Within transition-state theory on optB88-vdW//r2SCAN+rVV10, the reaction Ru(tmm)(CO)3 → Ru(tmm)(CO)2* + CO* (Ru(tmm)(CO)3 = tricarbonyl(trimethylenemethane)ruthenium) at a full inhibitor layer of 1-octanethiol (bound by OctSH → C8H17S* + ½ H2; 6.1 per nm²), less one molecule per cell, on clean Cu(111) (1.48 nm² supercell, gas pressure 10 Pa) (remark: not checked against measurements; a higher saddle may lie on the way; an unconfirmed saddle; the inhibitors move aside, over an unknown barrier; with estimated vibrations) is found to have a decadic logarithm of the rate coefficient in s⁻¹ for reaction out of the adsorbed state at 250 °C of -20.5.
Zn at the (10-11)[1-210] symmetric tilt grain boundary in hcp Ru (one solute atom per 0.66 nm²) was studied in r2SCAN meta-GGA (remark: only its sign was checked against measurements), where its effect of solute on work of separation, per solute atom, Rice-Wang (positive = cohesion-enhancing, negative = embrittling), ground-state solute site on either fracture surface equals -0.93 eV and its solute-induced change in work of separation, with the solute at its most stable site on either fracture surface equals -0.23 J/m^2.
Within HSE06 hybrid DFT, a fluorine dopant on an oxygen site in rutile GeO2 (net charge +1 e) is found to have a distance between F and its 2 nearest Ge neighbours of 2.01 Å, a F–Ge bond-stretching force constant (2 nearest Ge neighbours) of 0.9 eV/Å², a separation between fluorine and its 3rd closest neighbouring germanium atom of 2.07 Å, a F–Ge bond-stretching force constant k (3rd closest Ge atom) of -1.2 eV/Å², a dNN(F–O) of 2.40 Å and a F–O stretching force constant for the nearest O atom of 6.0 eV/Å².
an isolated system of one neutral rhodium atom and one neutral barium atom (lowest state found, E(AB) − E(A) − E(B)) was studied in scalar-relativistic ωB97M-V (remark: not checked against measurements), where its interaction potential at an internuclear distance of 0.8 Å equals 680.7 eV, its interaction potential at an internuclear distance of 0.9 Å equals 429.8 eV, its interaction potential at an internuclear distance of 1 Å equals 267.6 eV, its interaction potential at an internuclear distance of 1.1 Å equals 165.3 eV, its interaction potential at an internuclear distance of 1.2 Å equals 101.6 eV and its interaction potential at an internuclear distance of 1.3 Å equals 62.04 eV.
GaN, layered hexagonal, buckling suppressed by constraint, cation-site dopants Zn (33.3%) and Ta (16.7%) (cell and ions relaxed to zero stress, single Ga24Zn16Ta8N48 SQS cell) was studied in r2SCAN+rVV10, where its Q_Bader(Ga), mean equals 1.69 e, its Q_Bader(Ta), mean equals 2.55 e, its Q_Bader(Zn), mean equals 1.13 e and its Q_Bader(N), mean equals -1.65 e.
Within PBEsol (partly with r2SCAN force constants) + T-matrix and Boltzmann transport, a selenium dopant on a nitrogen site in wurtzite AlN (charge state +1, free-carrier scattering neglected, defect concentration 1 × 10²⁰ cm⁻³, directionally averaged) (remark: the same calculation in r2SCAN missed its lab check on dopants that give free carriers; the defect's scattering is probably a little low) is found to have a lattice thermal conductivity suppression (1 − κL/κL,0) at 300 K of 62 % and an increase in thermal resistivity at 300 K of 5.3 m K/kW.
the NH3* + Br* → NH2* + HBr* step on the (110) surface of Mo was studied in optB88-vdW//rev-vdW-DF2 (remark: not checked against measurements), where its ΔE_rxn (species adsorbed separately) equals 1.74 eV.
the interface between fcc Rh(111) and CsCl-type NiAl(110) (stacking listed from the bottom, 13:7 coincidence supercell, up to 0.8% strain, close-packed rows aligned) was studied in r2SCAN meta-GGA (remark: this method missed its lab check; an idealized interface; it has moments that may be an artifact), where its Wad of the Rh/NiAl interface with Rh below equals 4.13 J/m^2.
the gas-phase ion-pair formation e⁻ + BH(NMe2)2 → BH(NMe2)⁺ + NMe2⁻ + e⁻ was studied in ωB97M-V//ωB97X-D3(BJ) (remark: not checked against measurements), where its thermodynamic threshold (T = 0 K) equals 10.64 eV.
The reaction Sr* + 2 F* + 2 Al(CH3)3(g) → Sr vacancy + Sr(CH3)2(g) + 2 AlF(CH3)2(g) at a top Sr atom (originally bonded to 7 F) on SrF2(111) (1.29 nm² cell) was studied in r2SCAN+rVV10 (remark: this method missed its lab check on which materials etch), where its overall reaction energy, normalized per atom removed equals 8.11 eV.
Within r2SCAN-D4//PBE0-D3(BJ), the gas-phase reaction cyclo[C(CH2CH3)CH2CH2CH2CH2CH] → cyclo[C(CH2CH3)CHCH2CH2CHCH] + H2 (remark: not checked against measurements) is found to have a molar reaction enthalpy at 298 K of 114.4 kJ/mol.
Within DFT (PBEsol), a single Mo adatom on W(211) (remark: the same calculation in r2SCAN+rVV10 missed its lab check on barriers) is found to have a lowest-barrier direction's hop activation energy of 0.764 eV, a surface migration energy by the hopping mechanism, second easiest direction of 2.860 eV and a barrier for replacement of a surface-layer atom by the adatom (exchange process) of 1.866 eV.
an isolated pair of neutral C and Au atoms (lowest electronic state found, classical scattering by the repulsive part of the potential, Au striking C at rest, by laboratory energy) was studied in scalar-relativistic r2SCAN (remark: not checked against measurements), where its nuclear stopping power per unit atomic number density at 1740 eV equals 507 eV Å², its nuclear stopping power per unit atomic number density at 5220 eV equals 934 eV Å², its nuclear stopping power per unit atomic number density at 17399 eV equals 1580 eV Å² and its nuclear stopping power per unit atomic number density at 52197 eV equals 2210 eV Å².
Within harmonic transition-state theory on rev-vdW-DF2, the reaction Co(acac)* → Co* + acac* on Al/Co-terminated CoAl(110) (acac: acetylacetonate) (remark: this method missed its lab check on barriers; the program warned about an electronic state; DFT didn't follow the whole path) is found to have a decadic logarithm of the forward rate coefficient in s⁻¹ at 200 °C of 3.3, a decadic logarithm of the forward rate coefficient in s⁻¹ at 300 °C of 5.2, a decadic logarithm of the forward rate coefficient in s⁻¹ at 400 °C of 6.4 and a log10 of the reverse rate constant in s⁻¹ at 300 °C, per site at unit coverages of 5.7.
An O atom (neighbours Ga at 1.96 Å (which has 3 O), In at 2.15 Å (5 O), In at 2.29 Å (6 O), In at 2.33 Å (6 O); 3.37 Å from the defect) at an O vacancy holding one H (charge 0; as H on metal; the missing O was bonded to 2 Ga and 1 Zn; nearest metals Ga at 1.8 Å, Ga at 2.0 Å, Zn at 2.3 Å, In at 3.4 Å and In at 3.9 Å) in amorphous InGaZnO4 of low density (5.24 g/cm³) was studied in r2SCAN meta-GGA (remark: a learned potential made the glass; it may ionize in a larger cell; this form is never the stable one in HSE06), where its s-orbital spin population in the atom's PAW sphere equals 0.009 electrons and its atomic p spin population (PAW sphere) equals 0.059 electrons.
A magnesium dopant on a silicon site neighboring the hydrogen interstitial in β-Si3N4 [P63/m, No. 176] (charge -1, C1 symmetry, local vibrational mode: the 3rd highest of 3 found about its light atoms, mostly of atoms other than the defect's H, in a phonon gap) was studied in r2SCAN meta-GGA (remark: its lab check passed, but had no case like this; further local modes may be missing; may lie within the host's longitudinal optical band), where its harmonic ¹⁴N → ¹⁵N isotope shift for an N atom 1.04 Å from the defect H atom equals -12.3 cm-1.